Q: What does PBEsol ΔSCF on HSE06 geometries give for a Zr atom (bonded to 6 O at 1.94 to 2.37 Å; 2.1 Å from the defect's centre; 0.4 Å into the amorphous ZrO2 from the interface) at an O vacancy (charge +2; 0.5 Å into the amorphous Al2O3 from the interface) in a stack of bilayer of a-ZrO2 on top of a-Al2O3 (remark: atoms' shifts narrowly missed their lab check; one small model of the interface; includes a wider rearrangement of the stack)?
A: The Zr 3d CLS, screening part (ref. mean line inside defect-free a-ZrO2) is 0.05 eV.